DFT results

r2SCAN gives La3ONS2 (C2/m) a single-axis rms displacement u_rms (La, 298 K) of 0.077 Å, a single-axis rms displacement u_rms (O, 298 K) of 0.089 Å, a single-axis rms displacement u_rms (N, 298 K) of 0.087 Å and a single-axis rms displacement u_rms (S, 298 K) of 0.099 Å.
r²SCAN+rVV10 gives HfSnS3 (Pnma) a single-axis rms displacement u_rms (Hf, 298 K) of 0.099 Å, a single-axis rms displacement u_rms (Sn, 298 K) of 0.147 Å and a single-axis rms displacement u_rms (S, 298 K) of 0.106 Å.
r2SCAN gives Zr5CuSb3 (P63/mcm) a single-axis rms displacement u_rms (Zr, 298 K) of 0.070 Å, a single-axis rms displacement u_rms (Cu, 298 K) of 0.090 Å and a single-axis rms displacement u_rms (Sb, 298 K) of 0.070 Å.
r2SCAN predicts that InAlP2 (I-42d) has a single-axis rms displacement u_rms (In, 298 K) of 0.093 Å, a single-axis rms displacement u_rms (Al, 298 K) of 0.087 Å and a single-axis rms displacement u_rms (P, 298 K) of 0.085 Å.
r2SCAN predicts that chalcopyrite zinc germanium nitride has a single-axis rms displacement u_rms (Zn, 298 K) of 0.070 Å, a single-axis rms displacement u_rms (Ge, 298 K) of 0.055 Å and a single-axis rms displacement u_rms (N, 298 K) of 0.064 Å.
r2SCAN gives YAg2InO4 (P-3m1) a single-axis rms displacement u_rms (Ag, 298 K) of 0.131 Å, a single-axis rms displacement u_rms (Y, 298 K) of 0.088 Å, a single-axis rms displacement u_rms (In, 298 K) of 0.078 Å and a single-axis rms displacement u_rms (O, 298 K) of 0.087 Å.
r²SCAN+rVV10 gives BiCO3 (R-3m) a single-axis rms displacement u_rms (Bi, 298 K) of 0.105 Å, a single-axis rms displacement u_rms (C, 298 K) of 0.103 Å and a single-axis rms displacement u_rms (O, 298 K) of 0.124 Å.
r²SCAN+rVV10 predicts that GeSeS (P21/c) has a single-axis rms displacement u_rms (Ge, 298 K) of 0.128 Å, a single-axis rms displacement u_rms (Se, 298 K) of 0.143 Å and a single-axis rms displacement u_rms (S, 298 K) of 0.141 Å.
r2SCAN predicts that zircon-type hafnium silicate has a single-axis rms displacement u_rms (Hf, 298 K) of 0.050 Å, a single-axis rms displacement u_rms (Si, 298 K) of 0.053 Å and a single-axis rms displacement u_rms (O, 298 K) of 0.071 Å.
r²SCAN+U+rVV10 predicts that manganese hydrazinium sulfate (P-1) has a single-axis rms displacement u_rms (Mn, 298 K) of 0.111 Å, a single-axis rms displacement u_rms (N, 298 K) of 0.119 Å, a single-axis rms displacement u_rms (H, 298 K) of 0.185 Å, a single-axis rms displacement u_rms (S, 298 K) of 0.102 Å and a single-axis rms displacement u_rms (O, 298 K) of 0.132 Å.
r2SCAN gives MgPt3O6 (Cmmm) a single-axis rms displacement u_rms (Mg, 298 K) of 0.090 Å, a single-axis rms displacement u_rms (Pt, 298 K) of 0.050 Å and a single-axis rms displacement u_rms (O, 298 K) of 0.066 Å.
r2SCAN gives TaFeB (P-62m) a single-axis rms displacement u_rms (Ta, 298 K) of 0.046 Å, a single-axis rms displacement u_rms (Fe, 298 K) of 0.053 Å and a single-axis rms displacement u_rms (B, 298 K) of 0.065 Å.
r2SCAN predicts that SrAu2Si2 (I4/mmm) has a single-axis rms displacement u_rms (Sr, 298 K) of 0.086 Å, a single-axis rms displacement u_rms (Au, 298 K) of 0.107 Å and a single-axis rms displacement u_rms (Si, 298 K) of 0.089 Å.
r2SCAN gives LaIrIn5 (P4/mmm) a single-axis rms displacement u_rms (La, 298 K) of 0.075 Å, a single-axis rms displacement u_rms (Ir, 298 K) of 0.078 Å and a single-axis rms displacement u_rms (In, 298 K) of 0.099 Å.
r2SCAN gives B20 manganese monosilicide a single-axis rms displacement u_rms (Mn, 298 K) of 0.060 Å and a single-axis rms displacement u_rms (Si, 298 K) of 0.070 Å.
r²SCAN+U predicts that BiMnO3 (C2/c) has a single-axis rms displacement u_rms (Bi, 298 K) of 0.081 Å, a single-axis rms displacement u_rms (Mn, 298 K) of 0.068 Å and a single-axis rms displacement u_rms (O, 298 K) of 0.095 Å.
r2SCAN predicts that Sr2Re6S11 (R-3c) has a single-axis rms displacement u_rms (Sr, 298 K) of 0.133 Å, a single-axis rms displacement u_rms (Re, 298 K) of 0.067 Å and a single-axis rms displacement u_rms (S, 298 K) of 0.089 Å.
r2SCAN predicts that HoRe2 (P63/mmc) has a single-axis rms displacement u_rms (Ho, 298 K) of 0.067 Å and a single-axis rms displacement u_rms (Re, 298 K) of 0.064 Å.
r2SCAN predicts that InSiO3 (P-31m) has a single-axis rms displacement u_rms (In, 298 K) of 0.069 Å, a single-axis rms displacement u_rms (Si, 298 K) of 0.062 Å and a single-axis rms displacement u_rms (O, 298 K) of 0.073 Å.
r2SCAN gives TlBF4 (Pnma) a single-axis rms displacement u_rms (Tl, 298 K) of 0.187 Å, a single-axis rms displacement u_rms (B, 298 K) of 0.181 Å and a single-axis rms displacement u_rms (F, 298 K) of 0.239 Å.
r2SCAN gives Ca2TaN3 (Cmc21) a single-axis rms displacement u_rms (Ca, 298 K) of 0.083 Å, a single-axis rms displacement u_rms (Ta, 298 K) of 0.067 Å and a single-axis rms displacement u_rms (N, 298 K) of 0.086 Å.
r2SCAN predicts that Ag5(PO4)Te (P4/nmm) has a single-axis rms displacement u_rms (Ag, 298 K) of 0.145 Å, a single-axis rms displacement u_rms (P, 298 K) of 0.099 Å, a single-axis rms displacement u_rms (O, 298 K) of 0.118 Å and a single-axis rms displacement u_rms (Te, 298 K) of 0.108 Å.
r2SCAN predicts that MgZn2CrN4 (Pmn21) has a single-axis rms displacement u_rms (Mg, 298 K) of 0.081 Å, a single-axis rms displacement u_rms (Zn, 298 K) of 0.078 Å, a single-axis rms displacement u_rms (Cr, 298 K) of 0.057 Å and a single-axis rms displacement u_rms (N, 298 K) of 0.074 Å.
r2SCAN gives AgZnMn4Se8 (F-43m) a single-axis rms displacement u_rms (Ag, 298 K) of 0.132 Å, a single-axis rms displacement u_rms (Zn, 298 K) of 0.113 Å, a single-axis rms displacement u_rms (Mn, 298 K) of 0.107 Å and a single-axis rms displacement u_rms (Se, 298 K) of 0.109 Å.